DFT results

[r²SCAN] barium palladium hydride BaPd2H4 (I41/a): resistivity–mean free path product along the worst axis = 37.8 ×10⁻¹⁶ Ω m²
[r²SCAN] Ba-Pd-Ag-Au compound Ba6Pd2AgAu (R3): resistivity–mean free path product along the worst axis = 63.1 ×10⁻¹⁶ Ω m²
[r²SCAN] Sc-Mg-Pd-In compound ScMgPd4In2 (R-3m): resistivity–mean free path product along the worst axis = 18.9 ×10⁻¹⁶ Ω m²
[r²SCAN] LuCu2 (Imma): resistivity–mean free path product along the worst axis = 15.3 ×10⁻¹⁶ Ω m²